Within hybrid DFT (HSE06), a neutral Mn vacancy (site 1 of 2) in Mn3FeNi12 (Cmmm) (32-atom cell, from the pure elements) (remark: doubtful: it includes the strain energy of another functional's geometry) is found to have a formation energy of 3.17 eV. A Li dopant on an Ag site (Li_Ag) in Sr7Ag3 (P63mc, hexagonal) (16.7% Li) was studied in DFT (LDA), where its density of states within about 0.4 eV of the Fermi level equals 0.940 states/eV per atom.